Computed values

At the r2SCAN+rVV10 level, rocksalt MgO with 8 Mg replaced by Be in a supercell of 16 formula units (one quasi-random cell, stress-free, space group P1, pseudocubic axes a ≤ b ≤ c) (remark: not checked against measurements; the rock-salt cell is probably only metastable; the rock-salt cell is far from its ideal form; includes local shifts around the defects) shows an average polar displacement of Mg along a of 0.081 Å, an average polar displacement of Mg along b of 0.084 Å, a mean polar off-centring of magnesium along the c axis of 0.049 Å and an ionic contribution to the polarization based on formal charges of 40.5 μC cm⁻².